Computed values

Compound, Symmetry, Theory, Result
AsSY₂, "R-3m, No. 166", DFT (r2SCAN), a-axis resistivity at 300 K 18 uOhm cm; electrical resistivity along the c axis at 300 K 16 uOhm cm
Zr₃ZnO (zirconium zinc oxide), "Cmcm, No. 63", DFT (r2SCAN), a-axis resistivity at 300 K 28 uOhm cm; ρ (I ∥ b) at 300 K 160 uOhm cm; electrical resistivity along the c axis at 300 K 80 uOhm cm